Q: What does PBE give for RhZn (space group Pm-3m)?
A: The density is 10.15 g/cm³, the energy above competing phases is -111 meV/atom, the cohesive energy is 3.79 eV/atom and the states at Fermi level is 0.59 per eV per atom.

Task: estimate the r²SCAN+D4 result for PH3S (space group P-1).
Answer: density 1.48 g/cm³ and energy above competing phases 33 meV/atom